(010) anticotunnite disodium sulfide surface, 6.5 Å film
functional: PBEsol
EA: 2.34 eV

(110) F1 H3 Na4 surface (space group P4/mmm, #123), 7.1 Å film
functional: PBEsol+D3(BJ)
EA: 0.77 eV

(001) cristobalite silicon dioxide surface (space group P41212, #92), 6.9 Å film
functional: HSE06
EA: 3.80 eV
measured: SiO2 (amorphous): electron affinity = 0.9 eV (298 K)

(10-10) Cd1 Mg3 Te6 Zn2 surface (space group P31m, #157), 13.4 Å film
functional: r2SCAN
EA: 3.39 eV

C (carbon), P on a lattice site in a sheet, 1 in 32
functional: HSE06
EA: 3.82 eV

(11-20) C2 Ge1 Pb3 surface (space group P3m1, #156), 7.8 Å film
functional: PBEsol
EA: 4.19 eV

Hf3 S5 Te1, sheet
functional: r²SCAN+rVV10
EA: 4.94 eV

1T-HfSe2 (space group P-3m1), sheet, 3 layers
functional: rev-vdW-DF2
EA: 5.27 eV

(11-20) In1 N3 Sc1 Y1 surface (space group P3m1, #156), 6.7 Å film
functional: PBE
EA: 2.88 eV

(11-20) wurtzite gallium(III) phosphide surface (space group P63mc, #186), 3.8 Å film
functional: PBEsol
EA: 3.89 eV
measured: GaP (F-43m): electron affinity = 3.7 eV

MgZnSe2 (space group P3m1), (11-20) surface, 6.2 Å film
functional: HSE06+D4
EA: 3.16 eV

GaPO4 (gallium orthophosphate) (space group I-4, #82), (100) surface plane, 9.9 Å film
functional: PBE0@PBE
EA: 4.32 eV

BiSeCl (bismuth selenochloride) (space group Pnma, #62), (001) surface plane, 15.0 Å film
functional: AM05
EA: 4.15 eV

(111) antifluorite lithium selenide surface, 6.9 Å film
functional: PBE+D3
EA: 1.40 eV

YOI (yttrium oxyiodide) (space group P4/nmm, #129), sheet, 1 layer
functional: rSCAN
EA: 2.66 eV

(110) O4 Ru1 Ti1 surface (space group I41md, #109), 4.6 Å film
functional: PW91
EA: 6.31 eV

(100) Cu1 In2 P1 S2 surface (space group I-4m2, #119), 8.0 Å film
functional: PBE
EA: 4.46 eV

(110) rutile magnesium fluoride surface (space group P42/mnm, #136), 9.8 Å film
functional: PBE
EA: 2.80 eV

S1 Sb4 Se5, neutral S on the Se site (site 1 of 3) in a sheet, 20-atom cell
functional: PBEsol
EA: 4.97 eV

AlSe, sheet
functional: PBE0@PBE
EA: 3.31 eV

alpha-stannous oxide (space group P4/nmm, #129), sheet, 1 layer
functional: BLYP
EA: 2.08 eV
measured: SnO (P4/nmm): electron affinity = 3.8 eV (printed film about 4 nm thick, UPS)

(10-10) wurtzite aluminum arsenide surface, 13.8 Å film
functional: HSE06
EA: 3.63 eV
measured: AlAs (F-43m): electron affinity = 3.5 eV (300 K)

MgCO3 (space group Pnma), (110) surface, 4.7 Å film
functional: LDA
EA: 2.86 eV

wurtzite InN (space group P63mc), (11-20) surface, 7.2 Å film
functional: PBEsol
EA: 4.91 eV
measured: InN (P63mc): electron affinity = 5.7 eV

SiS2 (space group P42/nmc), sheet, 4 layers
functional: rSCAN
EA: 4.00 eV

3R-MoSSe (space group R3m), sheet, 2 layers
functional: r2SCAN
remark: doubtful
EA: 3.68 eV

ScAuGe (space group F-43m), (110) surface, 4.4 Å film
functional: optB88-vdW
EA: 3.68 eV

(11-20) Al1 As1 Ga1 N1 surface (space group P3m1, #156), 10.6 Å film
functional: PBEsol
EA: 4.19 eV

Bi3 Sb1 Se2 Te4 (space group Pm, #6), sheet, 2 layers
functional: HSE06@PBE
remark: doubtful
EA: 4.29 eV

CsI, (001) film, about 8 Å thick, with Tl for the outermost Cs
functional: LDA
EA: 3.15 eV

MgS (space group P63mc), (10-10) surface, 10.4 Å film
functional: r2SCAN
EA: 3.27 eV

Mo1 Te4 W1 (space group Pmma, #51), sheet, 1 layer
functional: optB88-vdW
EA: 3.75 eV